Computed values

DFT (r2SCAN) gives a (110)-cut slab of Mg4ZnGa (thickness ~12 Å, Si replacing the outermost Ga atoms) (remark: doubtful) a WF of 3.9 eV.
DFT (PBEsol) predicts that the (100) surface of Cd5S4Te (I-4m2) (4.2 Å film) has a computed Eg^dir of 1.466 eV. Measurements on CdS0.8Te0.2 (alloy, wurtzite, P63mc) find an optical gap of 2.0 eV (film, direct allowed transition, optical transmission).
DFT (PBEsol) gives MgSc4Ag (1 0 1) (No. 123) (t_film = 12.6 Å) a WF of 3.2 eV.
DFT (r2SCAN) gives a substitutional Br impurity at the Te site (BrTe) in Sc6OsTe2 (No. 189) (substituted fraction x = 1/6) a lattice parameter a of 7.715 Å, a length of lattice vector c of 3.863 Å, a mean distance between the dopant and its 9 nearest neighbours of 3.104 Å and a relative change in volume per atom of -0.422 %.